Calculated properties

## AlN(101̄0) with one NH₂ on each surface Al atom and one H on each surface N atom, N atom (in C4H13N2Si; bonded to 2 C and Si; accepting an H bond from N; one of 2 alike) of the adsorbed product of the step N-H* + SiH(NMe2)3 → N-SiH(NMe2)2* + HNMe2, 1.08 nm⁻² coverage
r2SCAN ΔSCF on r2SCAN+rVV10 geometries results
remark: not checked against measurements; the product may have lower forms
N 1s CLS (ref.: N bonded to 2 C and Si in SiH(NMe2)3 gas): -1.10 eV
N 1s core-electron binding-energy shift excluding final-state relaxation, relative to N coordinated by 2 C and Si in gas-phase SiH(NMe₂)₃: -0.17 eV
ΔEFS(N 1s) relative to N bonded to 2 C and Si in gaseous SiH(NMe2)3: -0.93 eV

## reaction Hf(MeCp)* → Hf(cyclo[C(CH2)CHCHCHCH])* + H* on Hf/N-terminated HfN(100)
optB88-vdW//rev-vdW-DF2 results
remark: the same calculation in rev-vdW-DF2 missed its lab check; the barrier may be too low, as DFT didn't follow the whole path
forward barrier Ea,fwd, referenced to the adsorbed reactant: 0.84 eV

## a-GaZnO (Ga:Zn = 1:5), O atom (bonded to 2 Ga and 1 Zn; 2.51 Å from the defect) at an O vacancy holding one H (charge -1; as H on metal; the missing O was bonded to 1 Ga and 3 Zn; nearest metals Ga at 1.6 Å, Zn at 1.8 Å, Zn at 2.1 Å, Zn at 2.7 Å and Ga at 3.2 Å)
LAK on r2SCAN geometries results
remark: such values missed their lab check; a learned potential made the glass; metals trap two of the electrons, and in HSE06 such forms are almost never as stable as charge +1
¹⁷O quadrupole coupling constant (C_Q): 4.69 MHz

## reactant-side complex (gas-phase protolysis, Ta(CH₃O)₄(OH) + H₂O → Ta(CH₃O)₃(OH)₂ + CH₃OH), singlet state
PBE0-D3(BJ)//ωB97X-D3(BJ) results
remark: not checked against measurements
relative enthalpy ΔH at 298 K (isolated reactants taken as zero): -39.5 kJ/mol